Simulation summary

Within transition-state theory on rev-vdW-DF2//r2SCAN+rVV10, the reaction RuCpEt(CO)2 → Ru(C5H5)(CO)2* + Et* (RuCpEt(CO)2 = dicarbonyl(cyclopentadienyl)(ethyl)ruthenium) at a full inhibitor layer of bis(dimethylamino)dimethylsilane (bound by SiMe2(NMe2)2 → SiC4H12N* + C2H6N*; 1.1 per nm²), less one molecule per cell, on TiN(100) (clean surface) (1.78 nm² supercell, gas pressure 10 Pa) (remark: not checked against measurements; its electronic state is in doubt; with estimated vibrations) is found to have a Arrhenius activation energy of the reaction from the adsorbed state (250 °C) of 0.82 eV, a log10 of the rate constant of the reaction from the adsorbed state in s⁻¹ (250 °C) of 6.9, a log10 of the reverse rate constant in s⁻¹ (250 °C) of 0.7 and a log10 of the forward rate per site in s⁻¹, ignoring the reverse reaction (250 °C) of 0.1.
The reaction [C8H17O3P]H* + Hf(NMe2)4 → [C8H17O3P]Hf(NMe2)3* + HNMe2 (Hf(NMe2)4 = tetrakis(dimethylamido)hafnium) at a full inhibitor layer of octylphosphonic acid (bound by OctPO3H2 + OH* → PC8H18O3* + H2O; 4.1 per nm²) on a-SiO2 (4.1 OH/nm²) (1.45 nm² supercell, gas pressure 10 Pa) was studied in transition-state theory on optB88-vdW//r2SCAN+rVV10 (remark: not checked against measurements; one patch of a glass that a learned potential made; the slab has a lower form; with estimated vibrations), where its Arrhenius activation energy of the reaction from the adsorbed state (250 °C) equals 1.90 eV, its log10 of the rate constant of the reaction from the adsorbed state in s⁻¹ (250 °C) equals -8.4 and its log10 of the reaction probability per collision (250 °C) equals -18.1.
The reaction O-H* + Hf(NMe2)4 → O-Hf(NMe2)3* + HNMe2 (Hf(NMe2)4 = tetrakis(dimethylamido)hafnium) at a full inhibitor layer of dichlorodimethylsilane (bound by SiMe2Cl2 + H* → SiC2H6Cl* + HCl; 3.3 per nm²), less one molecule per cell, on a-HfO2 (6.7 OH/nm²) (1.19 nm² supercell, gas pressure 10 Pa) was studied in transition-state theory on rev-vdW-DF2//r2SCAN+rVV10 (remark: not checked against measurements; one patch of a glass that a learned potential made; the top may be a constrained point on the way into the layer; with estimated vibrations), where its Arrhenius activation energy of the reaction from the adsorbed state (250 °C) equals 0.49 eV, its log10 of the rate constant of the reaction from the adsorbed state in s⁻¹ (250 °C) equals 4.0, its log10 of the reverse rate constant in s⁻¹ (250 °C) equals 7.5 and its log10 of the reaction probability per collision (250 °C) equals -10.4.
Within transition-state theory on r2SCAN+rVV10, the reaction [C4H9S]* + Ta(NtBu)(NMe2)3 → NMe2* + [C4H9S]Ta(NtBu)(NMe2)2 (Ta(NtBu)(NMe2)3 = (tert-butylimido)tris(dimethylamido)tantalum) at a full inhibitor layer of butanethiol (bound by BuSH → C4H9S* + ½ H2; 6.1 per nm²) on clean Cu(111) surface (1.48 nm² supercell, gas pressure 10 Pa) (remark: not checked against measurements; a surface atom is drawn up, over an unknown barrier; an inhibitor lifts off the surface, over an unknown barrier; from a constrained structure, not a true saddle; with estimated vibrations) is found to have a Arrhenius activation energy of the reaction from the adsorbed state (250 °C) of 3.51 eV, a log10 of the prefactor of the reaction from the adsorbed state in s⁻¹ (250 °C) of 10.5, a log10 of the rate constant of the reaction from the adsorbed state in s⁻¹ (250 °C) of -23.4 and a log10 of the reaction probability per collision (250 °C) of -38.9.
Within transition-state theory on rev-vdW-DF2//r2SCAN+rVV10, the reaction WF6 → WF5* + F* at a full inhibitor layer of acetic acid (bound by AcOH → C2H3O2* + ½ H2; 7.4 per nm²) on clean W(110) surface (1.48 nm² supercell, gas pressure 10 Pa) (remark: not checked against measurements; from a constrained structure, not a true saddle; the adsorbed precursor is ionized, so this holds only at about one per cell; the inhibitors move aside, over an unknown barrier; the top may be a constrained point on the way into the layer; with estimated vibrations) is found to have a Arrhenius activation energy of the reaction from the adsorbed state (400 °C) of 3.20 eV, a log10 of the rate constant of the reaction from the adsorbed state in s⁻¹ (400 °C) of -12.6 and a log10 of the forward rate per site in s⁻¹, ignoring the reverse reaction (400 °C) of -18.5.
The reaction [C6H5N]H* + Al(iBu)3 → [C6H5N]Al(iBu)2* + isobutane (Al(iBu)3 = triisobutylaluminium) at a full inhibitor layer of aniline (bound by aniline → C6H6N* + ½ H2; 2.6 per nm²) on clean Mo(110) surface (1.54 nm² supercell, gas pressure 10 Pa) was studied in transition-state theory on rev-vdW-DF2//r2SCAN+rVV10 (remark: not checked against measurements; with estimated vibrations), where its Arrhenius activation energy of the reaction from the adsorbed state (250 °C) equals 0.92 eV, its log10 of the rate constant of the reaction from the adsorbed state in s⁻¹ (250 °C) equals 3.0, its log10 of the reverse rate constant in s⁻¹ (250 °C) equals -3.7, its Arrhenius activation energy of desorption of the gaseous product (250 °C) equals 0.49 eV, its log10 of the rate constant of desorption of the gaseous product in s⁻¹ (250 °C) equals 11.4 and its log10 of the reaction probability per collision (250 °C) equals -7.9.
Within transition-state theory on HSE06-D3(BJ)//r2SCAN+rVV10, the reaction O-H* + MoO2Cl2 → O-MoO2Cl* + HCl at a full inhibitor layer of butylsilane (bound by SiH3(nBu) + H* → SiC4H11* + H2; 2.7 per nm²), less one molecule per cell, on a-Al2O3 (7.2 OH/nm²) (1.11 nm² supercell, gas pressure 10 Pa) (remark: not checked against measurements; a higher saddle may lie on the way; an unconfirmed saddle; one patch of a glass that a learned potential made; the slab has a lower form; with estimated vibrations) is found to have a Arrhenius activation energy of the reaction from the adsorbed state (400 °C) of 0.50 eV, a log10 of the rate constant of the reaction from the adsorbed state in s⁻¹ (400 °C) of 9.5, a log10 of the reverse rate constant in s⁻¹ (400 °C) of 11.9 and a log10 of the reaction probability per collision (400 °C) of -1.9.
Within transition-state theory on rev-vdW-DF2//r2SCAN+rVV10, the reaction [C9H21NO3Si]H* + Hf(NMe2)4 → [C9H21NO3Si]Hf(NMe2)3* + HNMe2 (Hf(NMe2)4 = tetrakis(dimethylamido)hafnium) at a full inhibitor layer of (3-aminopropyl)triethoxysilane (bound by APTES → SiC9H22NO3* + H*; 1.7 per nm²) on a-Si3N4 slab terminated by NH2 (4.3 nm⁻²) and NH (4.3 nm⁻²) (1.16 nm² supercell, gas pressure 10 Pa) (remark: not checked against measurements; an unconfirmed saddle; its edge-sharing tetrahedra may be unusually reactive; one patch of a glass that a learned potential made; the reference layer relaxed to a lower form; the slab has a lower form; with estimated vibrations) is found to have a Arrhenius activation energy of the reaction from the adsorbed state (250 °C) of 0.93 eV, a log10 of the rate constant of the reaction from the adsorbed state in s⁻¹ (250 °C) of 4.1, a log10 of the reverse rate constant in s⁻¹ (250 °C) of 10.0 and a log10 of the reaction probability per collision (250 °C) of -13.5.
The reaction Ru(tmm)(CO)3 → Ru(tmm)(CO)2* + CO* (Ru(tmm)(CO)3 = tricarbonyl(trimethylenemethane)ruthenium) at a full inhibitor layer of diethyl disulfide (bound by Et2S2 → 2 C2H5S*; 2.5 per nm²) on clean Ru(0001) surface (1.57 nm² supercell, gas pressure 10 Pa) was studied in transition-state theory on rev-vdW-DF2//r2SCAN+rVV10 (remark: not checked against measurements; from a constrained structure, not a true saddle; the inhibitors move aside, over an unknown barrier; the top may be a constrained point on the way into the layer; with estimated vibrations), where its Arrhenius activation energy of the reaction from the adsorbed state (250 °C) equals 1.01 eV, its log10 of the rate constant of the reaction from the adsorbed state in s⁻¹ (250 °C) equals 2.7, its log10 of the reverse rate constant in s⁻¹ (250 °C) equals -1.7 and its log10 of the forward rate per site in s⁻¹, ignoring the reverse reaction (250 °C) equals -8.4.
Within transition-state theory on optB88-vdW//r2SCAN+rVV10, the reaction Ru(tmm)(CO)3 → C7H5O3Ru* + H* (by C-H scission; Ru(tmm)(CO)3 = tricarbonyl(trimethylenemethane)ruthenium) on Co(0001), with a full layer of H in fcc hollows (0.84 nm² cell, gas at 10 Pa) (remark: r2SCAN+rVV10 missed its lab check on sticking probabilities; another reaction may be faster; with estimated vibrations) is found to have a Arrhenius activation energy of the reaction from the adsorbed state (250 °C) of 2.27 eV, a log10 of the rate constant of the reaction from the adsorbed state in s⁻¹ (250 °C) of -10.7, a log10 of the reverse rate constant in s⁻¹ (250 °C) of 8.8 and a log10 of the reaction probability per collision (250 °C) of -22.9.
Within transition-state theory on r2SCAN+rVV10, the reaction Hf(NMe2)4 → C8H23HfN4* + H* (by C-H scission, on the surface's metal atoms; Hf(NMe2)4 = tetrakis(dimethylamido)hafnium) at a full inhibitor layer of aniline (bound by aniline → C6H6N* + ½ H2; 3.9 per nm²) on uncovered cubic TaN(100) in a distorted form (1.54 nm² supercell, gas pressure 10 Pa) (remark: not checked against measurements; from a constrained structure, not a true saddle; its electronic state is in doubt; the ideal slab's distortion is peculiar to this cell; with estimated vibrations) is found to have a Arrhenius activation energy of the reaction from the adsorbed state (250 °C) of 2.48 eV, a log10 of the prefactor of the reaction from the adsorbed state in s⁻¹ (250 °C) of 6.6, a log10 of the rate constant of the reaction from the adsorbed state in s⁻¹ (250 °C) of -17.3 and a log10 of the reaction probability per collision (250 °C) of -29.6.
Within transition-state theory on optB88-vdW//r2SCAN+rVV10, the reaction Ru(tmm)(CO)3 → Ru(tmm)(CO)2* + CO (Ru(tmm)(CO)3 = tricarbonyl(trimethylenemethane)ruthenium) at a full inhibitor layer of (dimethylamino)trimethylsilane (bound by SiMe3(NMe2) + H* → SiC3H9* + C2H7N; 3.4 per nm²) on silicon (100)-(2×1) surface in which every dimer carries one OH group and one hydrogen atom (OH always on the same side of the row) (1.18 nm² supercell, gas pressure 10 Pa) (remark: not checked against measurements; a surface atom is drawn up, over an unknown barrier; from a constrained structure, not a true saddle; its electronic state is in doubt; other bonds change too; with estimated vibrations) is found to have a Arrhenius activation energy of the reaction from the adsorbed state (250 °C) of 5.22 eV, a log10 of the rate constant of the reaction from the adsorbed state in s⁻¹ (250 °C) of -37.1 and a log10 of the reaction probability per collision (250 °C) of -50.4.
Within transition-state theory on r2SCAN+rVV10, the reaction Ru(tmm)(CO)3 → Ru(tmm)(CO)2* + CO (Ru(tmm)(CO)3 = tricarbonyl(trimethylenemethane)ruthenium) at a full inhibitor layer of aniline (bound by aniline + OH* → C6H6N* + H2O; 2.7 per nm²), less one molecule per cell, on amorphous MoO3 with 4.1 OH/nm² (model of the native oxide on Mo) (1.46 nm² supercell, gas pressure 10 Pa) (remark: not checked against measurements; from a constrained structure, not a true saddle; one patch of a glass that a learned potential made; with estimated vibrations) is found to have a Arrhenius activation energy of the reaction from the adsorbed state (250 °C) of 2.03 eV, a log10 of the prefactor of the reaction from the adsorbed state in s⁻¹ (250 °C) of 14.0, a log10 of the rate constant of the reaction from the adsorbed state in s⁻¹ (250 °C) of -5.5 and a log10 of the reaction probability per collision (250 °C) of -14.6.
Within transition-state theory on optB88-vdW//r2SCAN+rVV10, the reaction Hf(NMe2)4 → C8H23HfN4* + H* (by C-H scission; Hf(NMe2)4 = tetrakis(dimethylamido)hafnium) at a full inhibitor layer of acetic acid (bound by AcOH → C2H3O2* + ½ H2; 7.2 per nm²) on clean Pt(111) surface (1.67 nm² supercell, gas pressure 10 Pa) (remark: not checked against measurements; an inhibitor lifts off the surface, over an unknown barrier; an unconfirmed saddle; includes a rearrangement of the surface; the inhibitors move aside, over an unknown barrier; with estimated vibrations) is found to have a Arrhenius activation energy of the reaction from the adsorbed state (250 °C) of 0.65 eV, a log10 of the rate constant of the reaction from the adsorbed state in s⁻¹ (250 °C) of 3.0 and a log10 of the reaction probability per collision (250 °C) of -10.2.
Within transition-state theory on HSE06-D3(BJ)//r2SCAN+rVV10, the reaction MoF6 → MoF5* + F* on hydroxylated w-ZnO(0001) with 5.6 bridging OH nm⁻² (1.08 nm² supercell, gas pressure 10 Pa) (remark: r2SCAN+rVV10 missed its lab check on sticking probabilities; includes a rearrangement of the surface; other bonds change too; the polar slab has an unscreened field) is found to have a Arrhenius activation energy of the reaction from the adsorbed state (250 °C) of 0.16 eV, a log10 of the rate constant of the reaction from the adsorbed state in s⁻¹ (250 °C) of 11.6 and a log10 of the forward rate per site in s⁻¹, ignoring the reverse reaction (250 °C) of 4.2.
The reaction O-H* + MoO2Cl2 → O-MoO2Cl* + HCl at a full inhibitor layer of trimethoxy(propyl)silane (bound by Si(nPr)(OMe)3 + H* → SiC5H13O2* + CH4O; 2.0 per nm²) on amorphous WO3 with 4.1 OH/nm² (model of the native oxide on W) (1.46 nm² supercell, gas pressure 10 Pa) was studied in transition-state theory on HSE06-D3(BJ)//r2SCAN+rVV10 (remark: not checked against measurements; from a constrained structure, not a true saddle; one patch of a glass that a learned potential made; with estimated vibrations), where its Arrhenius activation energy of the reaction from the adsorbed state (400 °C) equals 1.02 eV, its log10 of the rate constant of the reaction from the adsorbed state in s⁻¹ (400 °C) equals 5.6 and its log10 of the reaction probability per collision (400 °C) equals -7.0.
Within transition-state theory on r2SCAN+rVV10, the reaction O-H* + MoO2Cl2 → O-MoO2Cl* + HCl at a full inhibitor layer of 3-hexyne (bound by hexyne + H* → C6H11*; 2.8 per nm²), less one molecule per cell, on wurtzite CoO(0001) with 5.7 bridging OH per nm² (a model of native cobalt oxide) (1.40 nm² supercell, gas pressure 10 Pa) (remark: not checked against measurements; with estimated vibrations) is found to have a Arrhenius activation energy of the reaction from the adsorbed state (400 °C) of 0.74 eV, a log10 of the prefactor of the reaction from the adsorbed state in s⁻¹ (400 °C) of 12.4, a log10 of the rate constant of the reaction from the adsorbed state in s⁻¹ (400 °C) of 6.9 and a log10 of the reaction probability per collision (400 °C) of 0.0.
Within transition-state theory on optB88-vdW//r2SCAN+rVV10, the reaction Ru(EtCp)* + H2 → RuH(EtCp)* + H* (with that H on an atom that held the fragment) on hydroxylated monoclinic ZrO2(-111), with 4.5 bridging OH per nm², carrying the product of O-H* + Ru(EtCp)(dmpd) → O-Ru(EtCp)* + Hdmpd (1.33 nm² cell, gas at 10 Pa) (remark: not checked against measurements; a barrierless path may exist; includes a rearrangement of the surface; the adsorbed and transition states count from slightly different forms of the surface; the reference surface relaxed to a lower form; the surface rearranged as it relaxed; with estimated vibrations) is found to have a Arrhenius activation energy of the reaction from the adsorbed state (250 °C) of 0.40 eV, a log10 of the rate constant of the reaction from the adsorbed state in s⁻¹ (250 °C) of 8.2 and a log10 of the forward rate per site in s⁻¹, ignoring the reverse reaction (250 °C) of -1.3.